Simulation summary

Ti6RhZn5 (space group Immm) by r²SCAN -> C44 75.2 GPa, C55 20.2 GPa, C66 95.4 GPa
VNaSi2O6 pyroxene by r2SCAN+U -> C46 -3.6 GPa
thallium bismuth sulfide Tl5BiS4 (space group C2/m) by r2SCAN+rVV10 -> C44 23.2 GPa, C55 7.2 GPa, C66 15.4 GPa, C15 -2.0 GPa, C25 -5.3 GPa, C35 -5.7 GPa
gallium chromium sulfide GaCr3S5 (space group P1) by r²SCAN -> C45 -0.4 GPa, C46 -0.9 GPa, C56 3.4 GPa
calcium magnesium tungsten oxide CaMg2WO6 (space group R3) by r²SCAN -> C11 246 GPa, C12 104 GPa, C13 72.5 GPa, C33 224 GPa, C44 63.1 GPa, C14 7.6 GPa
Sc2NiB4O10 (space group P21/c) by r2SCAN+U -> C44 147 GPa, C55 134 GPa, C66 106 GPa, C15 0.0 GPa, C25 -5.0 GPa, C35 -10.6 GPa
C20H24N6NiO4 (space group P-1) by r2SCAN+rVV10 -> C11 18.0 GPa, C12 10.4 GPa, C13 12.3 GPa, C22 32.7 GPa, C23 11.4 GPa, C33 14.3 GPa
Li2Ca2Si5O13 (space group P-1) by r²SCAN -> C44 36.8 GPa, C55 41.6 GPa, C66 42.9 GPa, C14 9.9 GPa, C15 4.0 GPa, C16 -5.8 GPa
C14H14OSe (space group P-1) by r2SCAN+rVV10 -> C44 6.2 GPa, C55 7.2 GPa, C66 6.7 GPa, C14 -2.0 GPa, C15 2.0 GPa, C16 0.4 GPa
ordered Hf0.5Zr0.5Zn3 (space group P-6m2) by r²SCAN -> C11 145 GPa, C12 118 GPa, C13 76.9 GPa, C33 201 GPa, C44 51.1 GPa
Mo6Fe6LaSr11O36 (space group P1) by r2SCAN+U -> C44 53.3 GPa, C55 75.3 GPa, C66 70.6 GPa, C14 -9.5 GPa, C15 20.5 GPa, C16 4.8 GPa
ZrTiCu2Sn4 (space group P4mm) by r²SCAN -> C11 157 GPa, C12 77.7 GPa, C13 73.5 GPa, C33 139 GPa, C44 38.5 GPa, C66 62.9 GPa
AlBiGeO5 (space group Pbam) by r²SCAN -> C11 246 GPa, C12 119 GPa, C13 104 GPa, C22 333 GPa, C23 137 GPa, C33 324 GPa
copper magnesium rhodium oxide CuMgRhO4 (space group Imma) by r²SCAN -> C44 78.4 GPa, C55 77.0 GPa, C66 38.0 GPa
C28H26Mn2N4O10 (space group P-1) by r2SCAN+rVV10 -> C24 -1.7 GPa, C25 5.9 GPa, C26 -7.6 GPa, C34 -1.1 GPa, C35 6.4 GPa, C36 -2.6 GPa
Nb2PdAl3 intermetallic (space group P63/mmc) by r²SCAN -> C11 307 GPa, C12 78.1 GPa, C13 107 GPa, C33 323 GPa, C44 106 GPa
lanthanum nickel nitride La2NiN (space group Cmcm) by r²SCAN -> C11 138 GPa, C12 56.8 GPa, C13 51.2 GPa, C22 126 GPa, C23 59.2 GPa, C33 137 GPa
AgAu2Zn3 intermetallic (space group Cmmm) by r²SCAN -> C44 59.6 GPa, C55 54.7 GPa, C66 6.8 GPa
Sc2RhGe (space group P21/m) by r²SCAN -> C46 2.2 GPa
nickel vanadium fluoride NiVF6 (space group P-1) by r2SCAN+U -> C44 54.3 GPa, C55 51.8 GPa, C66 40.3 GPa, C14 22.8 GPa, C15 3.2 GPa, C16 -1.0 GPa
La4SbAsTe2 (space group P2/m) by r2SCAN+rVV10 -> C11 105 GPa, C12 32.4 GPa, C13 48.2 GPa, C22 106 GPa, C23 47.7 GPa, C33 87.0 GPa
Fe8Sn2B3 (space group Pmmn) by r²SCAN -> C11 283 GPa, C12 111 GPa, C13 91.2 GPa, C22 293 GPa, C23 100 GPa, C33 211 GPa
yttrium silver scandium sulfide YAg3Sc2S6 (space group C2/m) by r²SCAN -> C11 158 GPa, C12 37.9 GPa, C13 51.6 GPa, C22 94.2 GPa, C23 27.4 GPa, C33 66.2 GPa
Mn3FeP2 (space group Pmc21) by r²SCAN -> C44 79.9 GPa, C55 115 GPa, C66 87.9 GPa
potassium neodymium tungsten oxide KNdW2O8 (space group C2/m) by r²SCAN -> C11 149 GPa, C12 75.6 GPa, C13 61.2 GPa, C22 172 GPa, C23 61.8 GPa, C33 177 GPa
C9H5N3S (space group P-1) by r2SCAN+rVV10 -> C11 37.0 GPa, C12 3.2 GPa, C13 6.8 GPa, C22 16.8 GPa, C23 13.4 GPa, C33 32.7 GPa
CaHfTiIr2 intermetallic (space group I-4m2) by r²SCAN -> C11 155 GPa, C12 128 GPa, C13 105 GPa, C33 211 GPa, C44 32.2 GPa, C66 53.4 GPa
barium zinc silicide BaZnSi (space group P63/mmc) by r²SCAN -> C11 104 GPa, C12 23.5 GPa, C13 24.0 GPa, C33 85.0 GPa, C44 29.2 GPa
Ag3ZnF6 (space group P21/c) by r²SCAN -> C11 89.4 GPa, C12 75.6 GPa, C13 59.8 GPa, C22 109 GPa, C23 59.4 GPa, C33 86.5 GPa
yttrium iron gallium carbide YFe2GaC (space group Cmcm) by r²SCAN -> C11 163 GPa, C12 94.6 GPa, C13 129 GPa, C22 205 GPa, C23 50.0 GPa, C33 227 GPa
Y3HfZr2N6 (space group C2/m) by r²SCAN -> C11 421 GPa, C12 108 GPa, C13 121 GPa, C22 422 GPa, C23 122 GPa, C33 419 GPa
rubidium titanium bromide RbTiBr3 (space group P-1) by r2SCAN+U+rVV10 -> C24 -0.3 GPa, C25 -0.2 GPa, C26 2.1 GPa, C34 -1.2 GPa, C35 1.9 GPa, C36 -0.1 GPa